## amorphous-phase TiSi2O6, reaction Si-O + H2O → Si-OH + H-O of one molecule with one Si-O bond, at one 1.61 Å bond picked for a low transition state, with the attacked Si bonded to 4 O, and the leaving O to 1 Si and 2 Ti at angles of 111° and 138° to the bond, at the transition state
r2SCAN+rVV10 results
remark: a learned potential made the glass; other bonds change too; the attacked bond doesn't fully break
Bader charge on Si at the site of attack: 3.23 e
Bader charge on the leaving O atom: -1.43 e
Bader charge on the O atom of the molecule: -1.31 e
Bader charge q(H) of the transferred atom: 0.65 e

## MgZn7Se8 (space group F-43m), interstitial Li, an ordered alloy, with the pure elements as reservoirs
rev-vdW-DF2 with HSE06 band edges results
remark: a lower state may be missing; not checked against measurements
E_form (EF at midgap): -1.10 eV
lowest-formation-energy charge state at midgap: 1 e

## homogeneous gas-phase protolytic reaction between SiF4 and (CH3)3CNH2 producing SiF3NHC(CH3)3 and HF
ωB97M-V//ωB97X-D3(BJ) results
remark: this method missed its lab check on activation energies
298 K activation enthalpy for the singlet channel measured from the separated-reactant asymptote: 85.8 kJ mol⁻¹

## aluminium nitride, aluminum-site carbon (C_Al), total spin moment of 1 μB in the +2 charge state and 0 μB in the +1 charge state
DFT-HSE06 results
ε(+/2+) − Ev: 0.32 eV
Ec − ε(+/2+): 5.27 eV

## amorphous phase of In-Ga-Zn-O with 1:3:6 cation stoichiometry, O atom (bonded to 2 Ga and 2 Zn; 3.25 Å from the defect) at an O vacancy (charge +2; the missing O was bonded to 1 Ga and 3 Zn; nearest metals Zn at 1.7 Å, Ga at 2.3 Å, Ga at 2.6 Å, Zn at 2.8 Å and Zn at 2.8 Å)
HSE06 on r2SCAN geometries results
remark: such values missed their lab check; a learned potential made the glass; includes a lasting rearrangement of the glass
nuclear quadrupole coupling constant C_Q of ¹⁷O: -2.55 MHz

## hydroxylated m-ZrO2(-111) slab with 4.5 bridge-bonded OH per nm² of surface, surface Zr atom (bonded to 6 O, and to F of the adsorbate; 1.6 Å below the adsorbate-free surface's top heavy atom) beside intact adsorbed SF6, adsorbed at a surface density of 0.75 × 10¹⁴ per cm²
HSE06 ΔSCF on r2SCAN+rVV10 geometries results
remark: its lab check passed, but had no case like this; less sure for a transition metal in a compound
Zr 3d5/2 CLS relative to the substrate component: -0.21 eV

## In-Zn-O in the amorphous phase (In:Zn at. ratio 1:3), Zn atom (bonded to 4 O; 2.51 Å from the defect) at an O vacancy holding one H (charge +1; as H on metal; the missing O was bonded to 1 In and 3 Zn; nearest metals Zn at 1.8 Å, In at 2.1 Å, Zn at 2.5 Å, Zn at 2.6 Å and Zn at 2.9 Å)
HSE06 on r2SCAN geometries results
remark: such values missed their lab check; a learned potential made the glass; the sign means little, as η is near 1
⁶⁷Zn NMR quadrupolar coupling parameter C_Q: -27.3 MHz

## elemental silicon, antimony-gold pair (Sb_Si–Au_Si), charge +1, spin 1/2, about Cs symmetry, nucleus: Si with 3 Si at 2.32 to 2.35 Å and 1 Au at 2.42 Å, with the most spin
r2SCAN on HSE06 geometries results
remark: the ground state is unsure; the isotropic part lacks core polarization
isotropic HFCC of ²⁹Si: -88.5 MHz
²⁹Si anisotropic HFCC A_aniso (A∥ = A_iso + 2A_aniso): -31.1 MHz

## the gas-phase reaction MoH2Cp2 + Si(NH2)(OSiH3)3 → MoH(NH2)Cp2 + SiH(OSiH3)3, second reactant: a molecular model of an amino group on oxide; surface modeled: silicon oxynitride
transition-state theory with Eckart tunneling on ωB97M-V//ωB97X-D3(BJ) results
remark: not checked against measurements; part of the path wasn't followed, so the barrier may be higher
decadic logarithm of the fraction of reactive collisions in the infinite-pressure limit at 100 °C: -35.1
decadic logarithm of the fraction of reactive collisions in the infinite-pressure limit at 200 °C: -29.5
decadic logarithm of the fraction of reactive collisions in the infinite-pressure limit at 300 °C: -25.9
decadic logarithm of the fraction of reactive collisions in the infinite-pressure limit at 400 °C: -23.3

## the reaction Ir(CH2CHCHCH2)(Cp)* + O* → Ir(cyclo[CCHCHCHCH])(CH2CHCHCH2)* + OH* on Ir(100)
harmonic transition-state theory on r2SCAN+rVV10//rev-vdW-DF2 results
remark: the same calculation in rev-vdW-DF2 missed its lab check on barriers; an adsorbate's ring lies on the surface, and has nearly left its metal
log10(k_rev/s⁻¹) at 300 °C, per site at unit coverages: -27.3

## homogeneous gas reaction in which RhCl3 and BBr3 swap ligands to yield RhBrCl2 and BBr2Cl
CCSD(T)//ωB97X-D3(BJ) results
remark: not checked against measurements; a ground state's spin is unsure
enthalpy change of the reaction at 298 K: -36.8 kJ mol⁻¹

## columbium (space group Im-3m, No. 229), substitutional Ti (Nb site) at the 1/2⟨111⟩ dislocation of screw character, 1/2⟨111⟩ dislocation, line along ⟨111⟩, one defect every 8.5 Å along the dislocation
RPBE on PBEsol geometries results
remark: the same calculation in r2SCAN missed its lab check in other metals
defect–dislocation binding energy, positive for attraction: 0.12 eV